Computed values

1. ruthenium metal [P6₃/mmc, no. 194], cleavage fracture along a (0001) sheet of C_i defects, 3.95 C per nm² or 1 per 4 primitive cells of the plane, neutral cell, cut between atomic planes 2.13 Å apart: r²SCAN+rVV10 on r²SCAN geometries (remark: not checked against measurements) relaxed ΔW_sep per C atom (bulk-to-surface E_seg, negative if embrittling) -1.68 eV, relative change in relaxed W_sep vs. the pure crystal -16.3 %, Griffith work of fracture after relaxation (both fracture surfaces together) 5.46 J/m^2
2. Co [P63/mmc], cleavage through a sheet of interstitial C in the (0001) plane, 4.78 C per nm² or 1 per 4 primitive cells of the plane, neutral cell, cut between atomic planes 1.98 Å apart: RPBE on rescaled PBEsol geometries (remark: not checked against measurements) relaxed ΔW_sep per C atom (bulk-to-surface E_seg, negative if embrittling) 0.05 eV, relative change in relaxed W_sep vs. the pure crystal 0.9 %, Griffith work of fracture after relaxation (both fracture surfaces together) 3.83 J/m^2